First-principles data

tetragonal Pb$_2$HfTiO$_6$ (space group No. 123)
functional: r2SCAN
theoretical band gap: 2.01 eV